[SG4] La4AuAg2Ga [R-3m], (10-10) surface, 4.6 Å film (remark: doubtful: it includes the strain energy of another functional's geometry): specific surface energy = 1.0 J/m²
[DFT (r2SCAN)] LaPd₆Cu₆ [C2/m], neutral nitrogen interstitial, 26-atom host supercell: greatest distance moved by any host atom = 0.374 Å
[DFT-PBEsol] Ti₆CN [P3̄1c], neutral nitrogen vacancy, 48-atom supercell, elemental reference states: ΔEf = 4.5 eV
[DFT (LDA)] CoAu₂Cu₃Sn₆ [P3m1], neutral copper vacancy (next to 1 Au, 1 Cu and 6 Sn), 36-atom supercell, elemental reference states (remark: doubtful: it includes the strain energy of another functional's geometry): ΔEf = 0.5 eV
[rev-vdW-DF2] Be₆SeS₅ [P31m]: electron band mass = 0.56 m_e
[r²SCAN+D3(BJ)] Hf₂STe₃ [P3̄m1]: bulk modulus K = 27 GPa
[hybrid DFT (HSE06)] Sc2Zn3Al [P63/mmc] (remark: doubtful: it includes the strain energy of another functional's geometry): heat of formation = -0.4 eV/atom
[DFT (r2SCAN)] PdAu₂Sn₂Sb₂(110) surface [C2/m], film thickness 11.9 Å: work function Φ = 4.5 eV
[DFT (r2SCAN)] LiNbO2 [P63/mmc], B substituting for O, 1 in 16: total spin moment per cell = 0.919 Bohr magnetons, highest spin magnetic moment among all atomic sites = 0.235 Bohr magnetons
[BEEF-vdW] Zr6Sn2O [P4/mnc], neutral Sn vacancy, 36-atom cell: N(E) within ~0.4 eV of EF = 0.835 states/eV per atom
[DFT-PBEsol] Ta₅Mo(010) surface [Cmmm], film thickness 20.8 Å: specific surface energy = 2.7 J/m²
[HSE03] Rb₂RhCo₂S₄ [Fmmm], cobalt-site palladium, on 1 of 8 sublattice sites: calculated maximum gap around the Fermi energy = 1.233 eV, calculated highest occupied to lowest unoccupied eigenvalue gap = 1.233 eV, total spin moment per cell = 11 Bohr magnetons, highest spin magnetic moment among all atomic sites = 1.276 Bohr magnetons
[DFT (r2SCAN)] Pt2AuCu [R-3m], (11-20) surface, 12.4 Å film: average nearest-neighbor distance ⟨dNN⟩ = 2.625 Å, slab thickness between the outermost nuclei = 11.43 Å, minimum interatomic distance = 2.528 Å
[DFT (r2SCAN)] InS (indium monosulfide), nanosheet: a = 3.888 Å, geometric thickness (center to center of the outermost atoms) = 5.131 Å
[TM] Ag₂HgSnSe₂Te₂ [C2], silver-site copper, on 1 of 8 sublattice sites: calculated highest occupied to lowest unoccupied eigenvalue gap = 0.027 eV
[DFT (r2SCAN)] MgNi2SbO6 [R3], Pd substituting for Ni (site 2 of 2), 1 in 8: a = 5.095 Å, c lattice constant = 13.86 Å, average of the 6 shortest interatomic distances from the doping site = 2.034 Å, relative variation of the volume per atom = 1.786 %